Relaxed structures from a DFT study of these cases:
- an N dangling bond (backed by three Ga) with added H near the interface of HfO2 on GaN(0001)
- an N dangling bond (backed by three Ga) near the interface of HfO2 on GaN(0001)

They can include metastable forms and reference structures, such as a clean host or a free molecule. Learned potentials proposed many of the starting structures, and made any amorphous part.

A periodic cell (Ga75H4Hf36N75O73), relaxed in r2SCAN:
263
Lattice="11.4785 0 0 -0.4415 11.47 0 0.3635 -0.1144 23.3649" pbc="T T T"
N 6.719 0.39 0.08
N 8.956 2.549 0.059
N 5.762 3.303 0.07
N 2.58 3.947 0.108
N 11.017 4.704 0.128
N 4.905 6.334 0.071
N 1.847 7.008 0.116
N 10.275 7.885 0.071
N 1.005 10.239 0.101
N 0.568 1.565 0.167
N 7.009 8.619 0.183
N 4.173 9.319 0.21
N 9.339 10.895 0.321
N 3.662 0.941 0.363
N 8.054 5.548 0.41
Ga 7.52 3.653 0.749
Ga 4.381 4.528 0.711
Ga 0.58 8.422 0.688
Ga 8.821 9.054 0.717
Ga 8.488 0.798 0.775
Ga 10.734 2.891 0.796
Ga 1.296 5.242 0.792
Ga 9.936 6.129 0.765
Ga 5.848 10.05 0.839
Ga 2.802 10.563 0.762
Ga 5.383 1.566 0.884
Ga 2.247 2.175 0.884
Ga 6.645 6.829 0.863
Ga 3.574 7.57 0.865
Ga -0.332 11.362 0.981
H 8.193 5.404 1.413
N 8.475 0.733 2.747
N 4.454 4.545 2.71
N 0.523 8.37 2.696
N 8.89 9.109 2.716
N 5.38 1.507 2.812
N 2.272 2.232 2.823
N 10.681 2.982 2.773
N 7.578 3.776 2.76
N 1.369 5.296 2.755
N 9.79 6.082 2.763
N 6.676 6.826 2.809
N 3.589 7.591 2.797
N 5.834 9.948 2.793
N 2.735 10.639 2.756
N -0.369 11.392 2.878
Ga 6.72 0.243 3.429
Ga 3.608 0.951 3.408
Ga 8.909 2.506 3.408
Ga 5.801 3.305 3.397
Ga 2.705 4.034 3.396
Ga 11.091 4.781 3.399
Ga 4.905 6.309 3.409
Ga 1.808 7.083 3.39
Ga 10.234 7.871 3.377
Ga 7.136 8.63 3.396
Ga 4.064 9.389 3.395
Ga 0.987 10.116 3.422
Ga 9.314 10.885 3.408
Ga 0.507 1.728 3.456
Ga 8.021 5.568 3.468
N 6.708 0.218 5.372
N 3.604 0.968 5.359
N 0.501 1.742 5.398
N 8.907 2.505 5.374
N 5.808 3.289 5.353
N 2.711 4.044 5.358
N 11.096 4.797 5.369
N 8.018 5.573 5.396
N 4.918 6.334 5.363
N 1.819 7.093 5.357
N 10.222 7.866 5.351
N 7.137 8.625 5.36
N 4.052 9.383 5.356
N 0.957 10.139 5.378
N 9.33 10.905 5.364
Ga 8.469 0.716 6.016
Ga 5.375 1.49 5.97
Ga 2.279 2.25 5.981
Ga 10.665 3.024 6.033
Ga 7.578 3.777 6
Ga 4.479 4.555 5.989
Ga 1.382 5.313 6.003
Ga 9.793 6.088 6.014
Ga 6.678 6.856 6.012
Ga 3.587 7.607 5.994
Ga 0.5 8.362 6.016
Ga 8.896 9.129 6.02
Ga 5.814 9.898 5.997
Ga 2.727 10.653 5.995
Ga 11.098 11.417 5.996
N 5.386 1.479 7.911
N 2.28 2.256 7.928
N 4.489 4.559 7.933
N 5.805 9.896 7.949
N 2.719 10.661 7.943
N 11.537 -0.03 7.951
N 8.47 0.708 7.97
N 10.672 3.034 8.007
N 7.587 3.783 7.95
N 1.382 5.32 7.974
N 9.779 6.089 7.977
N 6.676 6.862 7.972
N 3.58 7.611 7.959
N 0.488 8.368 7.977
N 8.894 9.141 7.981
Ga 3.619 0.987 8.538
Ga 5.806 3.26 8.534
Ga 2.729 4.035 8.549
Ga 6.693 0.202 8.587
Ga 0.533 1.737 8.598
Ga 8.894 2.489 8.587
Ga 11.097 4.834 8.642
Ga 8.003 5.581 8.585
Ga 4.905 6.342 8.598
Ga 1.82 7.107 8.61
Ga 10.197 7.869 8.65
Ga 7.128 8.65 8.639
Ga 4.045 9.395 8.595
Ga 0.942 10.17 8.566
Ga 9.355 10.914 8.645
N 6.699 0.194 10.534
N 3.641 1 10.462
N 5.811 3.247 10.46
N 2.762 4.029 10.487
N 7.977 5.579 10.534
N 0.932 10.191 10.502
N 0.563 1.756 10.574
N 8.891 2.474 10.558
N 4.878 6.348 10.565
N 1.796 7.11 10.596
N 10.183 7.872 10.61
N 7.115 8.672 10.592
N 4.029 9.408 10.551
N 9.376 10.925 10.612
N 11.103 4.85 10.656
Ga 2.368 2.259 11.131
Ga 10.671 3.021 11.078
Ga 7.545 3.775 11.052
Ga 4.526 4.521 11.126
Ga 1.468 5.272 11.145
Ga 6.667 6.887 11.147
Ga 0.464 8.443 11.125
Ga 2.705 10.71 11.086
Ga 8.44 0.662 11.178
Ga 5.394 1.484 11.161
Ga 3.565 7.65 11.196
Ga 11.576 -0.028 11.264
Ga 9.697 6.111 11.304
Ga 5.768 9.934 11.274
Ga 8.876 9.151 11.355
O 10.59 2.809 12.931
O 7.506 3.673 12.919
H 8.854 9.241 12.905
O 2.492 11.035 12.866
O 5.363 1.284 12.965
O 2.501 2.39 13.025
O 4.811 4.229 12.951
O 2.069 5.271 12.953
O 6.409 6.904 12.988
O 0.618 8.637 12.998
O 0.321 0.092 13.136
O 8.3 0.616 13.102
O 9.232 6.233 13.075
O 3.387 7.875 13.08
O 5.626 9.931 13.132
Hf 8.809 2.478 13.91
Hf 1.533 7.057 13.889
Hf 0.693 1.948 13.99
Hf 6.459 5.11 14.089
Hf 3.908 0.841 14.163
Hf 5.14 8.049 14.184
Hf 3.362 4.364 14.349
Hf 1.22 10.209 14.343
O 4.709 6.043 14.615
Hf 6.871 11.1 14.64
O 11.434 5.998 14.676
Hf 9.424 6.208 15.014
O 6.819 9.021 14.974
O 8.928 4.123 15.056
O 1.867 0.823 15.163
O 1.479 3.428 15.207
O 3.074 10.466 15.169
O 10.454 1.869 15.375
O 2.417 5.932 15.43
O 5.553 0.412 15.544
O 7.74 1.719 15.521
O 3.974 2.552 15.453
O 1.451 8.294 15.476
O 7.428 6.342 15.577
O 6.026 4.113 15.777
O 11.324 10.182 15.812
O 8.548 10.75 15.867
O 4.295 8.399 16.11
O 9.691 7.965 16.226
Hf 0.693 4.97 16.327
Hf 10.71 0.204 16.68
Hf 5.999 2.244 16.696
Hf 7.834 8.871 16.655
O 9.978 5.283 16.847
Hf 9.358 3.165 16.911
Hf 4.187 10.413 16.854
Hf 2.517 2.233 17.042
Hf 2.98 7.155 16.999
O 6.237 10.206 17.117
Hf -0.01 8.611 17.19
O 4.648 5.876 17.305
O 2.418 4.364 17.371
Hf 6.674 5.485 17.421
O 0.725 6.618 17.509
O 0.832 1.243 17.553
O 7.531 3.474 17.588
O 11.371 3.655 17.646
O 3.548 0.539 17.707
O 6.893 7.534 17.905
O 2.057 8.936 17.855
O 9.795 1.46 18.05
O 4.424 2.861 18.096
O 10.639 10.234 18.206
O 6.111 0.953 18.346
O 8.199 9.618 18.657
Hf 3.82 4.756 18.801
O 8.423 5.827 18.809
O 4.437 9.849 18.839
Hf 10.399 5.631 18.86
O 3.074 6.754 19.062
O 10.43 7.674 19.102
Hf 11.516 2.293 19.208
Hf 6.38 10.613 19.153
O 2.144 2.718 19.331
O 5.863 4.882 19.253
Hf 4.31 1.201 19.626
O 10.032 3.737 19.65
Hf 7.92 7.619 19.702
Hf 2.856 8.969 19.706
Hf 9.635 10.527 19.954
O 11.401 0.603 20.329
O 2.347 10.757 20.348
O 8.345 0.213 20.431
O 6.448 8.97 20.436
O 5.692 0.096 20.738
O 5.536 2.552 20.684
O 1.373 5.138 20.669
O 1.347 7.928 20.826
O 3.898 4.735 20.959
O 9.04 8.784 20.988
O 10.089 5.928 21.06
O 6.879 6.501 21.14
O 3.997 7.952 21.112
Hf 6.144 4.476 21.17
O 11.164 9.899 21.238
O 11.656 2.905 21.29
O 7.909 3.458 21.294
Hf 10.84 7.867 21.27
O 2.951 1.514 21.35
Hf 2.124 3.368 21.43
Hf 2.63 6.465 21.388
Hf 7.063 1.374 21.506
Hf 1.443 -0.031 21.623
Hf 9.943 3.974 21.676
Hf 5.785 8.046 22.028
H 3.991 0.936 22.709
H 9.811 10.777 22.675
